First-principles data

L12 Pt$_3$Pb(221) surface; r²SCAN; work function: 4.39 eV
RhZnP(101) surface (#62); r²SCAN; work function: 4.18 eV